In5AlP6 (P-4m2), at 3 GPa by PET-OMAD-S (machine-learned potential) -> average volume per atom 23.5 Å3/atom
orthorhombic Al2N3Y (Immm, #71), lattice fixed to that of YSc2N3 by DFT (r2SCAN) (remark: without LO-TO splitting) -> ω_max(Γ) 509 cm⁻¹
Co2Ni2GeSi3 (Pm) by DFT (r2SCAN) (remark: doubtful: it includes the strain energy of another functional's geometry) -> ΔH_f -0.38 eV per atom
rhombohedral AlAsInSb (R3m, #160), biaxial ε_∥ = -3.6%, (0001) plane by DFT (PBE) -> softest optical mode frequency at q = 0 (negative if unstable) 45.01 cm⁻¹
cubic HgNa3 (Fm-3m, #225) by DFT (r2SCAN) -> average volume per atom 27.9 Å3/atom
rhombohedral Mg6Se7Zn (R-3m, #166) by MACE-MPA-0 (machine-learned potential) -> C44 35.99 GPa, Poisson's ratio from the Hill-averaged bulk and shear moduli 0.248, longitudinal wave velocity of the polycrystalline aggregate 5.071 km/s, transverse wave speed c_T in a polycrystalline solid 2.934 km/s, Debye temperature derived from elastic moduli 353.7 K
GeSi11 (P-4m2), +2.4% biaxial strain in the (001) plane by DFT (r2SCAN) -> harmonic average of the effective mass of holes over crystal directions 0.200 mₑ, E(ε) − E(0) 12.59 meV per atom, average of the two in-plane principal stresses (tension taken as positive) 4.058 GPa
Se8Ta3Ti, 2D form by DFT (PBE) -> density of states N(E) averaged over approximately E_F ± 0.2 eV 0.421 states/eV per atom